First-principles data

According to r2SCAN+U+rVV10, KCdCoCl5 [C2/c] has a magnetic moment per atom of 0.00 μB per atom.

At the r2SCAN level, Rh5Zn4In [P4/mmm] shows a single-crystal elastic constant C11 of 266 GPa, a single-crystal elastic constant C12 of 151 GPa, a single-crystal elastic constant C13 of 153 GPa, a single-crystal elastic constant C33 of 273 GPa, a single-crystal elastic constant C44 of 106 GPa and a single-crystal elastic constant C66 of 110 GPa.

According to r2SCAN, tetragonal CeRh2B2C [I4/mmm] has a mean Ce Bader volume of 17.9 Å3, a mean Rh Bader volume of 16.0 Å3, a mean B Bader volume of 5.5 Å3 and a mean C Bader volume of 14.2 Å3.

According to r2SCAN+U, cubic Sr2NiRuO6 [Fm-3m] has a L* (CIELAB colour) of 66, a CIELAB a* of -5, a b* coordinate in CIELAB colour space of -4 and a CIE 1976 a,b chroma of 7.